Calculated properties

Compound	Case	Functional	Remark	Result
a free-standing (111) film of 3 cation layers cut from polar orthorhombic (Pca21) ZrO2	polar axis c, with 4 × (O replaced by 2 F) on each face per 46 Å² cell	r2SCAN+rVV10	not checked against measurements; it may have no barrier to the lower form; only metastable	mean bond length of F bound to 1 cation (at the polarization's positive face) 1.88 Å; mean Bader charge of F bound to 1 cation (at the polarization's positive face) -0.65 e; mean M–(μ_2-F) bond distance on the face with positive bound charge 2.17 angstrom; average Bader charge of 2-fold coordinated F on the positive polar surface -0.75 e; mean M–(μ_3-F) bond distance on the face with positive bound charge 2.29 angstrom; average Bader charge of 3-fold coordinated F on the positive polar surface -0.80 e
free-standing Hf0.5Zr0.5O2 slab (parent phase: monoclinic P21/c, orientation: (111), cation layers: 5)	alternating Hf/Zr layers, 1 substitution(s) of 2 F for one O per 49 Å² cell on each side	r2SCAN+rVV10	not checked against measurements	mean bond length of F bound to 1 cation (at the face with the lower vacuum level) 1.92 Å; mean Bader charge of F bound to 1 cation (at the face with the lower vacuum level) -0.70 e; mean bond length of fluorine with 2 cation neighbours on the face of lower vacuum level E_vac 2.14 angstrom; mean net Bader charge of F with 2 nearest-neighbor cations at the face with the lower E_vac -0.76 e; mean bond length of oxygen with 2 cation neighbours on the face of lower vacuum level E_vac 1.99 angstrom; mean net Bader charge of O with 2 nearest-neighbor cations at the face with the lower E_vac -1.25 e
free-standing HfO2 slab (parent phase: monoclinic P21/c, orientation: (111), cation layers: 5)	2 F in place of one O, substitution density 4 per 49 Å² on each surface	r2SCAN+rVV10	not checked against measurements	average bond length d of surface F atoms with 1 cation neighbor 1.89 angstrom; average partial charge (Bader) on surface F attached to 1 cation -0.66 e; average metal–fluorine bond distance for surface F bonded to 2 cations 2.14 angstrom; mean Bader charge of 2-coordinate fluorine at the surface -0.74 e; average metal–fluorine bond distance for surface F bonded to 3 cations 2.23 angstrom; mean Bader charge of 3-coordinate fluorine at the surface -0.76 e